DFT results

formula	symmetry	case	theory	remark	ΔEf [eV]
hafnium cobalt nickel silicide HfCoNiSi2	I-4m2	neutral vacant Ni site, 25-atom cell, from the pure elements	DFT-r2SCAN	doubtful: it includes the strain energy of another functional's geometry	1.6
Ga4TeSe2S	P3m1	neutral native S interstitial, 32-atom cell, from the pure elements	MACE-MPA-0 (machine-learned potential)	doubtful: it includes the strain energy of another functional's geometry	1.4
Ge5Si7	Cm	neutral vacant Ge site (site 5 of 5), 36-atom cell, Si-rich	PET-OMat-S (machine-learned potential)	-	2.8
CuAu-ordered Ga2PAs	P-4m2	neutral vacant Ga site, 32-atom cell, from the pure elements	PET-OMat-S (machine-learned potential)	-	3.4
MgO	R-3m	neutral O interstitial, under -2.4% of biaxial strain in the (111) plane, 32-atom cell, Mg-rich	SevenNet-l3i5 (machine-learned potential)	-	8.5
InGa2Al3N6	P3m1	neutral N vacancy (site 4 of 6), 36-atom cell, from the pure elements	DFT-PBE	-	2.9
Cs2SnBrI5	I4mm	neutral I-on-Sn antisite, 36-atom cell, from the pure elements	DFT-r2SCAN	-	3.7
InGa3Se2S2	P3m1	neutral Se-on-S antisite defect (next to 3 In), 32-atom cell, from the pure elements	PBE+D3(BJ)	-	0.4
indium gallium aluminum nitride InGaAl2N4	Pm	neutral Al-on-In antisite defect, 32-atom cell, from the pure elements	DFT-PBE	doubtful: it includes the strain energy of another functional's geometry	-3.5
Ga3AlSb2As2	Pmm2	neutral Sb-on-Al antisite defect (next to 4 Sb), 32-atom cell, from the pure elements	PET-OMat-S (machine-learned potential)	-	1.7
D023 zirconium trialuminide	I4/mmm	neutral vacant Al site (site 1 of 3), 40-atom cell, Al-rich	DFT-PBEsol	-	2.1
Sn2GeSiO8	Cmm2	neutral O vacancy (site 2 of 4), 24-atom cell, from the pure elements	revTPSS	doubtful: it includes the strain energy of another functional's geometry	4.0